formula & symmetry & system & method & result \\
\hline
tetragonal Li2CuAlSi2 & P-4m2 & - & r2SCAN & volume 16.0 Å³ per atom \\
rhombohedral RbKAs & R-3m & - & r2SCAN & theoretical electronic band gap 0.14 eV \\
MgCo2O4 & Pnma & - & r2SCAN & lattice thermal conductivity along the most conductive direction at 300 K (BTE, r2SCAN) 26.30 W m-1 K-1; ratio of lattice thermal conductivity to coefficient of linear thermal expansion at 300 K (r2SCAN) 2.00 MW/m \\
rhombohedral Zn7O6S & R3 & - & r2SCAN & net spin moment 0.00 Bohr magnetons per atom \\
tetragonal Li3SrNiBi5 & P4/nmm & - & r2SCAN+rVV10 & ΔHf -0.33 eV atom⁻¹ \\
half-Heusler ZrPdPb & - & temperature: 900, bands: hse06, carriers: electrons, doping: 19 & phonons at Γ and the response to a field (r2SCAN) & DC dielectric constant specified in the AMSET settings 24.8; effective energy of the polar optical phonons 25 meV \\
tetragonal SrI2 (strontium iodide) & P4_2/mnm & - & a calculation of effective masses (r2SCAN on HSE06's structure, without spin-orbit coupling) & electron DOS mass 0.69 m_e; valence-band DOS effective mass 1.63 m_e; mean hole effective mass mh* 1.71 m_e; closest approach in energy of the next band to the lowest conduction band in the vicinity of the CBM 0.24 eV; effective electron mass mn* in the direction of lowest mass 0.40 m_e; maximum directional electron effective mass 0.96 m_e \\
monoclinic La12Cu6O25 & C2 & - & r2SCAN+U & theoretical electronic band gap 0.54 eV \\